Calculated properties

MACE-MPA-0+D3(BJ) (machine-learned potential) predicts that tetragonal Y₂InN₃ (P4/mmm, no. 123) has a volume of 14.0 Å³ per atom. HSE06 predicts that a two-dimensional (2D) nanosheet of Bi₂Se₃ has an EA of 4.88 eV. HSE06@PBE predicts that the point defect As(Al)⁰ in orthorhombic AlAs (Imm2, no. 44) (biaxially strained by -1.6% in the (110) plane, cell of 32 atoms) has a computed maximum gap around the Fermi energy of 0.622 eV and a computed gap between the highest occupied and lowest unoccupied levels of 0.604 eV. In the lab, undoped AlAs (F-43m) shows a band gap of 2.16 eV (approximate). PBEsol gives triclinic Na₆Li₂HfO₆ (P1, no. 1) an electron band mass of 0.43 m_e. SevenNet-l3i5 (machine-learned potential) predicts that the point defect Si(Ga) (next to 2 As and 2 Sb) in orthorhombic Ga₃AsSb₂ (Imm2, no. 44) (on 1 of 15 sublattice sites) has an energy of substitution of 0.91 eV. LDA gives the point defect P(S) in hexagonal ordered GaSe₀.₅S₀.₅ (P-6m2, no. 187) (25% P substitution) a computed gap between the highest occupied and lowest unoccupied levels of 0.000 eV. PET-OMAD-S (machine-learned potential) gives monoclinic BiSbSTe₂ (Cm, no. 8) a formation energy from the elements of -0.21 eV atom⁻¹. LDA predicts that a neutral Ni-on-S antisite (next to 3 Ni) in PtNiS2 (R3m) (28-atom cell) has a density of states within about 0.4 eV of the Fermi energy of 0.608 states/eV per atom. MACE-MPA-0 (machine-learned potential) predicts that the point defect V(Ge)⁰ (site 1 of 5) in trigonal ordered Ge₀.₆₂₅Si₀.₃₇₅ (P3m1, no. 156) (32-atom supercell, Si-rich conditions) has a formation energy E_f of 2.20 eV. HSE06@PBE predicts that the (11-20) surface plane of rhombohedral PbSnSeTe (R3m, no. 160) (4.4 Å thick film) has a computed direct band gap of 1.609 eV. r²SCAN gives rhombohedral ScSbSe₂Te (R3m, no. 160) a hole eff. mass (directional harmonic avg.) of 0.176 m_e. PBE predicts that the point defect Sb(Sn) in trigonal Cd₂SnSe₃ (P-3m1, no. 164) (on 1 of 4 sublattice sites) has a cell length a of 4.149 Å, a cell length c of 10.04 Å, a mean dopant-site bond length (CN = 6) of 2.933 Å and a relative change in mean atomic volume of 0.032 %.